Simulation summary

We ran PET-MAD-S 1.6 (machine-learned potential) on Sb substituting for Se (site 2 of 3) in Ge4SSe3 in Pc (1 in 12) (remark: doubtful: it includes the strain energy of another functional's geometry) and found that its substitution energy is 1.59 eV. We ran EAM (force field) on Au1 Pd1 in #51 and found that its volume is 15.9 Å³ per atom.